NbSTe (space group R3m, rhombohedral), free-standing 2D crystal, 2 layers thick / GGA-PBE (remark: doubtful: the k-mesh, or the interpolation on it, may be too coarse) / density of states within about 0.2 eV of the Fermi energy 1.071 states/eV per atom
YSc2AlN4 (space group Pmmm) / LDA / bulk modulus 217 GPa